According to PBEsol on r2SCAN geometries, vacancy-assisted Ta migration in MoC (molybdenum monocarbide) (P-6m2, hexagonal) (on Mo's site, paired with a vacancy of Mo) (remark: not checked against measurements; activation energies built on it missed their lab check) has an Em in the (001) plane of 3.20 eV, an upper limit on the migration energy for diffusion in all three dimensions of 3.33 eV and a peak energy of the highest impurity–vacancy exchange step, measured from the most strongly bound impurity–vacancy pair of 2.69 eV. According to PBEsol on r2SCAN geometries, Cr_{i} diffusion in TiAlN2 (I4_1/amd, tetragonal) (an ordered alloy) (remark: not checked against measurements) has an Em along [001] of 0.39 eV, a migration energy for three-dimensional diffusion of 0.65 eV and a dissolution energy of Cr at the rate-limiting saddle point (reference: bulk chromium) of 8.55 eV. At the r2SCAN level, vacancy-assisted Sb migration in CuAl2 (copper dialuminide) (I4/mcm, tetragonal) (on Al's site, paired with a vacancy of Al) (remark: not checked against measurements; an upper bound; activation energies built on it missed their lab check) shows an Em along [001] of 0.77 eV, an upper bound on the migration barrier within the (110) plane of 0.86 eV, an upper limit on the migration energy for diffusion in all three dimensions of 1.09 eV and a peak energy of the highest impurity–vacancy exchange step, measured from the most strongly bound impurity–vacancy pair of 0.67 eV. At the HSE06 level, Au_{i} diffusion in zircon-type ZrSiO4 (path: the lowest for long-range travel along one line, charge +1) (remark: not checked against measurements) shows a migration energy barrier of 0.14 eV, a migration volume ΔVm = ∂Em/∂P of -0.1 Å^3, a dE_m/dε for in-plane biaxial strain, (001) plane (ε > 0 in tension) of -13 meV/% and a dE_m/dε (uniaxial stress ∥ [100], tensile ε > 0) of -6 meV/%. According to optB86b-vdW on r2SCAN geometries, vacancy-assisted Ca migration in Ag (metallic silver) (Fm-3m, cubic) (on Ag's site, paired with a vacancy of Ag) (remark: not checked against measurements) has a migration energy for three-dimensional diffusion of 0.59 eV, a peak energy of the highest impurity–vacancy exchange step, measured from the most strongly bound impurity–vacancy pair of 0.23 eV and a vacancy–solute binding energy, positive for attraction of 0.15 eV. According to HSE06, Ca migration by the interstitial mechanism in zinc-blende InP (F-43m) (path: the lowest for long-range travel, charge +2) has a migration energy barrier of 1.39 eV. According to r2SCAN, vacancy-assisted Sb migration in RuAl (ruthenium monoaluminide) (Pm-3m, cubic) (on Al's site, paired with a vacancy of Al) (remark: not checked against measurements; a structure wasn't relaxed in its final electronic state; activation energies built on it missed their lab check) has a migration energy for three-dimensional diffusion of 3.62 eV and a peak energy of the highest impurity–vacancy exchange step, measured from the most strongly bound impurity–vacancy pair of 3.62 eV. At the RPBE on r2SCAN geometries level, vacancy-assisted Re migration in Al3Sc (scandium trialuminide) (Pm-3m, cubic) (on Al's site, paired with a vacancy of Al) (remark: not checked against measurements; activation energies built on it missed their lab check) shows a migration energy for three-dimensional diffusion of 2.32 eV and a peak energy of the highest impurity–vacancy exchange step, measured from the most strongly bound impurity–vacancy pair of 2.32 eV. At the r2SCAN level, Si migration by the vacancy mechanism in Ni2Al3 (P-3m1) (on Ni's site, paired with a vacancy of Ni) (remark: not checked against measurements; the whole cell distorts, so it may depend on the cell's size; an upper bound; activation energies built on it missed their lab check) shows a migration energy for three-dimensional diffusion of 2.98 eV and a peak energy of the highest impurity–vacancy exchange step, measured from the most strongly bound impurity–vacancy pair of 1.64 eV. At the r2SCAN level, Br_{i} diffusion in CuAu-I ordered In0.5Ga0.5As (an ordered alloy, path: the lowest for long-range travel within one plane, charge -1) (remark: not checked against measurements) shows a migration energy barrier of 1.00 eV, a migration volume ΔVm = ∂Em/∂P of 8.4 Å^3, a dE_m/dε for in-plane biaxial strain, (001) plane (ε > 0 in tension) of -67 meV/%, a minimum strain derivative of the migration barrier over orientations, for tensile strain under uniaxial stress along [100] of the tetragonal cell of -100 meV/% and a maximum strain derivative of the migration barrier over orientations, for tensile strain under uniaxial stress along [100] of the tetragonal cell of 34 meV/%. According to PBEsol on r2SCAN geometries, Ga migration by the interstitial mechanism in MoP (P-6m2) (remark: not checked against measurements) has an Em in the (001) plane of 0.81 eV, a migration energy for three-dimensional diffusion of 1.00 eV and a dissolution energy of Ga at the rate-limiting saddle point (reference: bulk gallium) of 6.30 eV. According to RPBE+D4, diffusion of the Ni vacancy in bulk Pnma NiSi (remark: the same calculation in r2SCAN missed its lab check) has an activation energy for migration of 1.91 eV.